{"compound": "gas-phase reaction SiH3(iPr) → SiH2 + C3H8", "method": "transition-state theory on r2SCAN-D4//PBE0-D3(BJ)", "remark": "not checked against measurements", "log10 of the first-order rate coefficient at the high-pressure limit, in s⁻¹, at 200 °C": -15.5, "log10 of the first-order rate coefficient at the high-pressure limit, in s⁻¹, at 300 °C": -10.5, "log10 of the first-order rate coefficient at the high-pressure limit, in s⁻¹, at 400 °C": -6.9}
{"compound": "gas-phase reaction Mo(PhMe)2 → Mo(cyclo[C(CH2)CHCHCHCHCH])(PhMe) + H", "method": "ωB97M-V//PBE0-D3(BJ)", "remark": "not checked against measurements", "reaction enthalpy Δ_rH at T = 298 K [kJ mol⁻¹]": 361.4}
{"compound": "Ga2O3 in the amorphous phase", "system": "O atom (bonded to 3 Ga; 2.61 Å from the defect) at an O vacancy (charge 0; the missing O was bonded to 3 Ga; nearest metals Ga at 1.6 Å, Ga at 1.6 Å, Ga at 1.9 Å, Ga at 3.4 Å and Ga at 3.5 Å)", "method": "r2SCAN", "remark": "such values missed their lab check; a learned potential made the glass", "C_Q(¹⁷O) [MHz]": 4.64, "electric field gradient asymmetry parameter": 0.53}
{"compound": "the gas-phase dissociation Mg(tBu)Cl → MgCl + tBu", "method": "B2GP-PLYP-D3(BJ)//ωB97X-D3(BJ)", "remark": "not checked against measurements", "bond cleavage energy at 0 K [eV]": 2.00}
{"compound": "monoclinic HfO2", "space_group": "P21/c", "system": "arsenic substituting for hafnium (As(Hf)), charge 0, spin 1/2, about C1 symmetry, nucleus: Hf with 7 O at 2.03 to 2.24 Å, 3.69 Å from the atom with the most spin", "method": "HSE06", "remark": "this charge is never the stable one", "Voronoi spin population of the atom [electrons]": 0.007, "l = 1 component of the spin population in the atom's PAW sphere [electrons]": 0.001, "N_d↑ − N_d↓ in the atom's PAW sphere [electrons]": 0.007}
{"compound": "a-InGaZnO (In:Ga:Zn = 2:1:1)", "system": "O atom (bonded to 3 In and 1 Ga; 2.99 Å from the defect) at an O vacancy (charge 0; the missing O was bonded to 4 In; nearest metals In at 1.7 Å, In at 1.9 Å, In at 2.4 Å, In at 2.7 Å and In at 3.6 Å)", "method": "r2SCAN", "remark": "such values missed their lab check; a learned potential made the glass", "C_Q(¹⁷O) [MHz]": 4.09, "electric field gradient asymmetry parameter": 0.47}
{"compound": "GaAs", "system": "oxygen–silicon complex (O(As)–Si(As)), charge 0, atom: O with 3 Ga at 2.02 Å, part of the defect", "method": "PBEsol ΔSCF on r2SCAN geometries", "remark": "such values missed their lab check; one k-point can split like atoms by about 0.3 eV; less sure, as charge may have moved towards the hole", "ΔE_B(O 1s) relative to O_As (q = +1) [eV]": -0.19}
{"compound": "reaction MoOBr4(g) + e⁻ → MoBr4⁻(g) + O(g)", "method": "r2SCAN-D4//ωB97X-D3(BJ)", "remark": "not checked against measurements", "E_th (thermochemical, 0 K) [eV]": 2.25}
{"compound": "an isolated pair of neutral He and I atoms", "system": "lowest electronic state found, positive if the I end is positive", "method": "scalar-relativistic r2SCAN", "dipole moment function μ(R) at R = 0.35 Å [D]": 0.43, "dipole moment function μ(R) at R = 0.4 Å [D]": 0.78, "dipole moment function μ(R) at R = 0.45 Å [D]": 0.56, "dipole moment function μ(R) at R = 0.5 Å [D]": 3.48, "dipole moment function μ(R) at R = 0.6 Å [D]": 3.22, "dipole moment function μ(R) at R = 0.7 Å [D]": 2.58}
{"compound": "bare NiO(100)", "system": "etch step Cl2(g) → 2 Cl (each on 1 Ni) (Cl2 breaking its Cl-Cl bond), 1.38 nm² cell", "method": "RPBE//r2SCAN+rVV10", "remark": "not checked against measurements; no Hubbard U", "ΔE_rxn (separated reactants → product) [eV]": -1.48}
{"compound": "Cl on O's site in amorphous In-Ga-Zn oxide (In:Ga:Zn = 3:1:1)", "system": "at an O site originally bonded to Ga at 1.83 Å, In at 2.07 Å, In at 2.20 Å", "method": "HISS", "remark": "a learned potential made the glass; not checked against measurements; one site in one model", "ΔE for filling V_O with ½Cl2 (q = 0 → +1, E_F = E_CBM, negative if favorable) [eV]": -0.96, "ΔE for filling V_O with ½Cl2 (q = +2 → +1, E_F = E_CBM, negative if favorable) [eV]": -1.92}
{"compound": "Si diffusion in fcc Cu (bulk)", "method": "r2SCAN", "remark": "this method missed its lab check", "energy barrier for migration of the pair formed by Si on a Cu site and a Cu vacancy [eV]": 0.77}
{"compound": "reaction Rh(Me-amd)(CO)* → Rh(CO)* + Me-amd* on Al/Rh-terminated RhAl(110)", "system": "Me-amd: N,N'-dimethylacetamidinate", "method": "harmonic transition-state theory on rev-vdW-DF2", "remark": "this method missed its lab check on barriers", "decadic logarithm of the forward rate coefficient in s⁻¹ at 200 °C": 10.3, "decadic logarithm of the forward rate coefficient in s⁻¹ at 300 °C": 10.8, "decadic logarithm of the forward rate coefficient in s⁻¹ at 400 °C": 11.2, "log10 of the reverse rate coefficient in s⁻¹ per surface site at 300 °C, for unit coverages of the reacting species": 12.8}
{"compound": "the reaction Ru(CH3CH(CH2)CH3)Cl(CO)3* + H* → RuCl(CO)3* + CH3CH(CH3)CH3* on Al-terminated RuAl(100)", "method": "rev-vdW-DF2", "remark": "this method missed its lab check", "barrier height from the separately adsorbed reactants [eV]": 1.56}
{"compound": "Ru(0001), with a full layer of H in fcc hollows", "system": "C atom (in C9H24NO3Si, which has no bond to the surface; bonded to 2 H and 2 C) of reacted (3-aminopropyl)triethoxysilane (turned into C9H24NO3Si (with H from the slab, with no bond to the surface)), coverage 0.63 per nm²", "method": "r2SCAN+rVV10", "remark": "other products may be lower", "distance from C to its nearest bonded H neighbour [Å]": 1.09, "longest C–H bond length [Å]": 1.10, "minimum C–C bond length [Å]": 1.52, "max. C-C bond distance [Å]": 1.54, "perpendicular height above the outermost heavy atom of the adsorbate-free substrate [Å]": 4.3}
{"compound": "Br(ads) on tetragonal WSi2(112), Si-terminated", "method": "rev-vdW-DF2", "remark": "this method missed its lab check", "ΔE_ads (negative for stable adsorption) [eV]": -3.29, "reaction energy of formation from gaseous HBr and gaseous H2 [eV]": -1.60}
{"compound": "low-density a-InGaZnO4 (ρ = 4.75 g/cm³)", "system": "O atom (bonded to 1 Ga and 2 Zn; 2.66 Å from the defect) at an O vacancy holding one H (charge +1; as H on metal; the missing O was bonded to 1 In and 3 Zn; nearest metals Zn at 1.9 Å, In at 1.9 Å, Zn at 2.0 Å, Zn at 3.1 Å and Zn at 3.2 Å)", "method": "LAK on r2SCAN geometries", "remark": "such values missed their lab check; a learned potential made the glass", "C_Q(¹⁷O) [MHz]": 4.90}
{"compound": "the gas-phase reaction Ti(nPr)4 → Ti(nPr)3 + nPr", "method": "a collision-limit estimate on r2SCAN-D4//PBE0-D3(BJ)", "remark": "not checked against measurements", "log10 of an upper bound on the high-pressure rate constant in s⁻¹ at 200 °C": -7.6, "log10 of an upper bound on the high-pressure rate constant in s⁻¹ at 300 °C": -2.8, "log10 of an upper bound on the high-pressure rate constant in s⁻¹ at 400 °C": 0.6}
{"compound": "model native oxide of W: a-WO3, 4.1 OH nm⁻²", "system": "acetylacetone (enol) adsorbed, 1.46 nm² cell", "method": "r2SCAN+rVV10", "remark": "one patch of a glass that a learned potential made", "minimum O(molecule)–W(surface) distance [Å]": 2.27, "minimum H(molecule)–O(surface) distance [Å]": 2.26, "net QTAIM (Bader) charge of the adsorbed species [e]": 0.11}
{"compound": "InSb", "space_group": "F-43m", "system": "selenium replacing antimony at the intrinsic stacking fault on the (111) plane, charge +1", "method": "r2SCAN (VASP)", "remark": "not checked against measurements; uncertain by about 0.005 eV from the potential step across the fault", "dopant segregation energy at the site closest to the fault plane, taken from the side of the polar fault with the lower dopant energy, negative values meaning segregation is favored [eV]": -0.017}
{"compound": "w-ZnO:Mg with Mg at 16.7% of cation sites", "system": "(0001) film at -3% biaxial strain, one quasi-random Zn40Mg8O48 cell", "method": "r2SCAN", "remark": "not checked against measurements", "ε_⊥(0) relative to c at fixed strain": 7.65, "static dielectric constant along c at fixed strain": 8.28}
{"compound": "SiH3 adsorbed on the Si-terminated TaSi2(10-12) surface pre-covered by 9.2 Cl nm⁻²", "system": "1.53 nm² cell", "method": "rev-vdW-DF2", "remark": "this method missed its lab check on clean surfaces; the surface itself rearranges; the layer rearranges into a higher form than its reference, and a lower one may exist; may include a further rebuilding of the surface; the layer is metastable", "reaction energy of formation from gaseous SiH4 and gaseous H2 [eV]": 0.54, "shift in adsorption energy vs. the clean surface (positive if weaker) [eV]": 1.43}
{"compound": "gaseous SiCl3(Me-amd)", "system": "name: trichloro(N,N'-dimethylacetamidinato)silane", "method": "ωB97X-D3(BJ)", "smallest Cl–Si–N bond angle [°]": 91, "largest ∠Cl–Si–N [°]": 165, "nitrogen–silicon–nitrogen angle [°]": 68}
{"compound": "gas-phase dissociative ionization e⁻ + Zr(vinyl)Cl3 → Zr(vinyl)Cl2⁺ + Cl + 2 e⁻", "method": "ωB97M-V//ωB97X-D3(BJ)", "remark": "not checked against measurements", "E_th (thermochemical, 0 K) [eV]": 11.93}